DFT results

ScHf$_2$Ni$_3$ (P4/mmm) was studied in r2SCAN, where its ⟨q$_{Bader}$⟩(Sc) equals 1.50 e, its ⟨q$_{Bader}$⟩(Hf) equals 1.44 e and its ⟨q$_{Bader}$⟩(Ni) equals -1.46 e.

Within r2SCAN, BaPdAuIn (R3m) is found to have a worst-axis ρ$_{0λ}$ of 43.1 ×10⁻¹⁶ Ω m².